When Mg2HgZn2Se5 [R3m] is calculated with PBEsol, the E_form is -0.8 eV/atom.
When tetragonal Cd2SnSe4 [I-42m] is calculated with r²SCAN, the E_form is -0.6 eV/atom.
When tetragonal VCrW [I4mm] is calculated with SCAN+rVV10, the E_form is 0.0 eV/atom.
When Ba2I3Br [P-4m2] is calculated with PBEsol+D3, the E_form is -2.2 eV/atom.
We ran HSE06 on monoclinic Ni2MnCu [C2/c] (remark: not the ground state) and found that its E_form is -0.1 eV/atom.
We ran HSE06 on trigonal Hf3TaBi2P2 [P3m1] and found that its E_form is -0.8 eV/atom.
When rhombohedral Cd4PbTe5 [R3m] is calculated with HSE06, the E_form is -0.5 eV/atom.
When orthorhombic MgTiAu4 [Cmmm] is calculated with PBEsol, the E_form is -0.5 eV/atom.